First-principles data

Formula, Case, Functional, Remark, Result
gaseous W(C2H4)(CO)4, name: tetracarbonyl(ethylene)tungsten, B2GP-PLYP-D3(BJ)//ωB97X-D3(BJ), not checked against measurements, vertical ionization potential 8.02 eV; adiabatic ionization energy 7.91 eV; EA (vertical) 1.06 eV; adiabatic EA 1.72 eV; VDE of the anion 2.23 eV
gaseous WOF4(AsH3), name: (arsine)tetrafluorooxotungsten, B2GP-PLYP-D3(BJ)//ωB97X-D3(BJ), not checked against measurements, vertical ionization potential 11.14 eV; adiabatic ionization energy 9.73 eV; EA (vertical) 1.34 eV; adiabatic EA 1.99 eV; VDE of the anion 2.56 eV
gaseous SiCpCl2, name: dichloro(cyclopentadienyl)silicon, PBE0-D3(BJ)//ωB97X-D3(BJ), not checked against measurements, vertical ionization potential 8.43 eV; adiabatic ionization energy 6.44 eV; EA (vertical) 1.47 eV; adiabatic EA 2.52 eV; VDE of the anion 3.30 eV
gaseous PtCl, name: platinum monochloride, B2GP-PLYP-D3(BJ)//ωB97X-D3(BJ), not checked against measurements, vertical ionization potential 9.65 eV
gaseous AlHBr2, name: dibromohydridoaluminium, CCSD(T)//ωB97X-D3(BJ), -, vertical ionization potential 10.97 eV; adiabatic ionization energy 10.44 eV
gaseous HfCpH, name: (cyclopentadienyl)hydridohafnium, CCSD(T)//ωB97X-D3(BJ), not checked against measurements; a ground state's spin is unsure; a structure keeps a stray imaginary mode, vertical ionization potential 6.56 eV; adiabatic ionization energy 6.24 eV; EA (vertical) 0.47 eV; adiabatic EA 0.51 eV
gaseous In(SH)3, name: tris(sulfanyl)indium, CCSD(T)//ωB97X-D3(BJ), not checked against measurements, vertical ionization potential 9.83 eV; adiabatic ionization energy 9.29 eV; EA (vertical) 0.37 eV; adiabatic EA 1.51 eV; VDE of the anion 2.55 eV
gaseous SnH3(OH), name: trihydrido(hydroxo)tin, ωB97M-V//ωB97X-D3(BJ), not checked against measurements, vertical ionization potential 10.76 eV; adiabatic ionization energy 10.23 eV
gaseous AlH2(NHtBu), name: (tert-butylamido)dihydridoaluminium, PBE0-D3(BJ)//ωB97X-D3(BJ), -, vertical ionization potential 8.72 eV
gaseous Si(GeH3)Cl3, name: trichloro(germyl)silane, r2SCAN-D4//ωB97X-D3(BJ), this method's mean absolute error is over its lab check's limit, vertical ionization potential 10.13 eV
gaseous Pt(CO)2(NH3), name: amminedicarbonylplatinum, r2SCAN-D4//ωB97X-D3(BJ), not checked against measurements, vertical ionization potential 8.36 eV; adiabatic ionization energy 7.55 eV; adiabatic EA (anion relaxes to weakly associated fragments) 0.86 eV; vertical detachment energy of the anion (weakly bound fragments) 1.41 eV
gaseous SiCl2Br2, name: dibromodichlorosilane, ωB97M-V//ωB97X-D3(BJ), -, vertical ionization potential 10.94 eV; adiabatic ionization energy 10.45 eV
gaseous PH2(OiPr), name: isopropoxyphosphine, PBE0-D3(BJ)//ωB97X-D3(BJ), not checked against measurements, vertical ionization potential 9.56 eV; adiabatic ionization energy 8.43 eV
gaseous RhF5, name: rhodium pentafluoride, CCSD(T)//ωB97X-D3(BJ), not checked against measurements; a large triples correction, vertical ionization potential 12.84 eV; adiabatic ionization energy 12.73 eV; EA (vertical) 5.43 eV; VDE of the anion 6.11 eV
gaseous POCl, name: chlorooxophosphorus, PBE0-D3(BJ)//ωB97X-D3(BJ), not checked against measurements, vertical ionization potential 11.13 eV; adiabatic ionization energy 10.89 eV; EA (vertical) 1.14 eV; adiabatic EA 1.45 eV; VDE of the anion 1.76 eV
gaseous PCl2(NCO), name: dichloro(isocyanato)phosphine, CCSD(T)//ωB97X-D3(BJ), not checked against measurements, vertical ionization potential 10.23 eV; adiabatic ionization energy 9.55 eV; adiabatic EA 1.40 eV; VDE of the anion 3.67 eV
gaseous AsOF2, name: difluorooxoarsenic, CCSD(T)//ωB97X-D3(BJ), not checked against measurements, vertical ionization potential 12.05 eV; adiabatic ionization energy 10.70 eV; EA (vertical) 3.83 eV; adiabatic EA 4.13 eV; VDE of the anion 4.46 eV
gaseous In(OH)2, name: dihydroxoindium, CCSD(T)//ωB97X-D3(BJ), not checked against measurements, vertical ionization potential 8.51 eV; adiabatic ionization energy 7.70 eV; EA (vertical) 1.99 eV; adiabatic EA 2.47 eV; VDE of the anion 2.80 eV
gaseous SiF4(py), name: tetrafluoro(pyridine)silicon, B2GP-PLYP-D3(BJ)//ωB97X-D3(BJ), not checked against measurements, vertical ionization potential 10.72 eV; adiabatic IP (cation fragments into a weakly bound complex) 9.36 eV; EA (vertical) 0.19 eV; adiabatic EA 0.84 eV; VDE of the anion 1.62 eV
gaseous Ta(NH2)4, name: tetraamidotantalum, ωB97M-V//ωB97X-D3(BJ), not checked against measurements, vertical ionization potential 5.70 eV; adiabatic ionization energy 5.03 eV
gaseous iPrCpH, name: 1-isopropylcyclopentadiene, B2GP-PLYP-D3(BJ)//ωB97X-D3(BJ), -, vertical ionization potential 8.05 eV; adiabatic ionization energy 7.81 eV
gaseous Mo(EtCp)H2, name: (ethylcyclopentadienyl)dihydridomolybdenum, B2GP-PLYP-D3(BJ)//ωB97X-D3(BJ), not checked against measurements, vertical ionization potential 7.51 eV; IP_ad (cation rearranges during geometry optimization) 6.34 eV; EA (vertical) 0.68 eV
gaseous SiFCl3, name: trichlorofluorosilane, CCSD(T)//ωB97X-D3(BJ), -, vertical ionization potential 12.27 eV; adiabatic ionization energy 11.77 eV; adiabatic EA 0.49 eV
gaseous SnMe2(iPr), name: isopropyldimethyltin, ωB97M-V//ωB97X-D3(BJ), not checked against measurements, vertical ionization potential 7.04 eV; adiabatic ionization energy 6.20 eV; EA (vertical) 0.98 eV; adiabatic EA 1.64 eV; VDE of the anion 2.02 eV
gaseous GaCl3(C2H4), name: trichloro(ethylene)gallium, PBE0-D3(BJ)//ωB97X-D3(BJ), not checked against measurements, vertical ionization potential 10.76 eV; adiabatic EA 2.16 eV; VDE of the anion 3.43 eV
gaseous GeH3Br, name: bromogermane, B2GP-PLYP-D3(BJ)//ωB97X-D3(BJ), -, vertical ionization potential 10.51 eV
gaseous Ir(OMe)2, name: dimethoxoiridium, CCSD(T)//ωB97X-D3(BJ), not checked against measurements; a ground state's spin is unsure, vertical ionization potential 8.20 eV; adiabatic ionization energy 7.28 eV; EA (vertical) 1.07 eV; adiabatic EA 1.71 eV
gaseous Me-amd, "name: the neutral radical of the N,N'-dimethylacetamidinato ligand", B2GP-PLYP-D3(BJ)//ωB97X-D3(BJ), not checked against measurements, vertical ionization potential 8.93 eV; IP_ad (cation rearranges during geometry optimization) 8.09 eV; EA (vertical) 1.58 eV; VDE of the anion 1.91 eV
gaseous ZrHF, name: fluorohydridozirconium, B2GP-PLYP-D3(BJ)//ωB97X-D3(BJ), not checked against measurements, vertical ionization potential 7.12 eV; adiabatic ionization energy 7.02 eV
gaseous Mo(NtBu)2Cl2, name: bis(tert-butylimido)dichloromolybdenum, ωB97M-V//ωB97X-D3(BJ), not checked against measurements, vertical ionization potential 8.91 eV; adiabatic ionization energy 8.23 eV; EA (vertical) 1.08 eV; adiabatic EA 1.81 eV; VDE of the anion 2.33 eV
gaseous ZnMe(NMe2), name: (dimethylamido)(methyl)zinc, PBE0-D3(BJ)//ωB97X-D3(BJ), not checked against measurements, vertical ionization potential 7.40 eV
gaseous YCl3(PH3), name: trichloro(phosphine)yttrium, B2GP-PLYP-D3(BJ)//ωB97X-D3(BJ), not checked against measurements, vertical ionization potential 10.82 eV; adiabatic ionization energy 9.75 eV; EA (vertical) 0.28 eV; adiabatic EA 0.90 eV; VDE of the anion 1.34 eV